With r²SCAN, we obtain for orthorhombic ZrPdLi [Fmm2, no. 42] a calculated density of 6.600 g cm⁻³, a mean nearest-neighbour (NN) spacing of 2.718 Å and an average distance between Li and its 10 nearest neighbours of 2.854 Å.
With r²SCAN, we obtain for L12 CrNi₃ a calculated density of 8.626 g cm⁻³, a mean nearest-neighbour (NN) spacing of 2.495 Å, an a-axis lattice constant of 3.528 Å and a mean bond length between the Ni site and its 12 nearest neighbours of 2.495 Å.
With r²SCAN, we obtain for tetragonal AlMo₇ [P4/mmm, no. 123] a calculated density of 9.359 g cm⁻³, a mean nearest-neighbour (NN) spacing of 2.710 Å, an a-axis lattice constant of 4.422 Å, a cell length c of 6.340 Å and a mean bond length between the Al site and its 8 nearest neighbours of 2.741 Å.
With GGA-PBEsol, we obtain for tetragonal TaAlC₂ [P4/mmm, no. 123] a calculated density of 9.295 g cm⁻³, a mean nearest-neighbour (NN) spacing of 2.176 Å, an a-axis lattice constant of 3.077 Å, a cell length c of 4.376 Å and a mean bond length between the Ta site and its 6 nearest neighbours of 2.180 Å.
With r²SCAN, we obtain for tetragonal CSi₉ [I4̄, no. 82] a calculated density of 2.491 g cm⁻³, a mean nearest-neighbour (NN) spacing of 2.134 Å, an a-axis lattice constant of 8.220 Å, a cell length c of 5.223 Å and a mean bond length between the C site and its 4 nearest neighbours of 1.942 Å.
With r²SCAN, we obtain for orthorhombic Zn₃Ag [Cmmm, no. 65] a calculated density of 8.485 g cm⁻³, a mean nearest-neighbour (NN) spacing of 2.741 Å, an a-axis lattice constant of 5.541 Å, a b of 7.568 Å, a cell length c of 2.837 Å and a mean bond length between the Zn site and its 12 nearest neighbours of 2.762 Å.
With r²SCAN, we obtain for hexagonal LaIrPt [P6̄m2, no. 187] a calculated density of 12.92 g cm⁻³, a mean nearest-neighbour (NN) spacing of 2.764 Å, an a-axis lattice constant of 4.369 Å, a cell length c of 4.092 Å and a mean bond length between the Pt site and its 3 nearest neighbours of 2.523 Å.
Calculations on rhombohedral ordered Sn₁.₅Si₀.₅C₃ [R3m, no. 160] with r²SCAN yield a calculated density of 5.764 g cm⁻³, a mean nearest-neighbour (NN) spacing of 1.809 Å, an a-axis lattice constant of 3.329 Å, a cell length c of 41.10 Å and a mean bond length between the C site and its 4 nearest neighbours of 1.965 Å.
Calculations on hexagonal Ti₂AuNiAl₂ [P6̄m2, no. 187] with r²SCAN yield a calculated density of 7.437 g cm⁻³, a mean nearest-neighbour (NN) spacing of 2.547 Å, an a-axis lattice constant of 4.332 Å, a cell length c of 5.570 Å and a mean bond length between the Au site and its 11 nearest neighbours of 2.769 Å.
Calculations on monoclinic As₃AlN₃Sb [Cm, no. 8] with r²SCAN yield a calculated density of 5.104 g cm⁻³, a mean nearest-neighbour (NN) spacing of 1.914 Å, an a-axis lattice constant of 7.241 Å, a b of 7.774 Å, a cell length c of 5.503 Å and a conventional unit cell angle β of 119.2 °.
Calculations on ZrSn2Te6 [R-3] with r2SCAN+D3(BJ) yield a calculated density of 6.294 g cm⁻³, a mean nearest-neighbour (NN) spacing of 2.924 Å, an a-axis lattice constant of 7.241 Å, a cell length c of 19.07 Å and a mean bond length between the Te site and its 3 nearest neighbours of 2.954 Å.
Calculations on orthorhombic ZnSi [Pnma, no. 62] with r²SCAN yield a calculated density of 4.648 g cm⁻³, a mean nearest-neighbour (NN) spacing of 2.417 Å, an a-axis lattice constant of 7.553 Å, a b of 3.586 Å, a cell length c of 4.932 Å and a mean bond length between the Zn site and its 6 nearest neighbours of 2.728 Å.
With r2SCAN+D3(BJ), we obtain for Bi2P2Te4IBr3 [Cm] a calculated density of 5.749 g cm⁻³, a mean nearest-neighbour (NN) spacing of 2.740 Å, an a-axis lattice constant of 13.34 Å, a b of 8.094 Å, a cell length c of 9.669 Å and a conventional unit cell angle β of 131.3 °.
Calculations on tetragonal RbAuSe₂ [P4/mbm, no. 127] with r²SCAN yield a calculated density of 6.089 g cm⁻³, a mean nearest-neighbour (NN) spacing of 2.769 Å, an a-axis lattice constant of 8.033 Å, a cell length c of 3.722 Å and an average distance between Se and its 2 nearest neighbours of 2.493 Å.
Calculations on monoclinic PbSi₂Ge₂ [Cm, no. 8] with r²SCAN yield a calculated density of 5.511 g cm⁻³, a mean nearest-neighbour (NN) spacing of 2.452 Å, an a-axis lattice constant of 13.65 Å, a b of 4.093 Å, a cell length c of 10.07 Å and a conventional unit cell angle β of 119.0 °.
With r²SCAN, we obtain for tetragonal CsRbCaBr₄ [I4mm, no. 107] a calculated density of 3.390 g cm⁻³, a mean nearest-neighbour (NN) spacing of 3.031 Å, an a-axis lattice constant of 5.651 Å, a cell length c of 17.73 Å and a d_avg (Br site to first-shell neighbours) of 2.843 Å.